Computed values

DFT-r2SCAN run on Ba2Pd6Si (space group No. 71) finished: magnetic moment = 0.0 μB per atom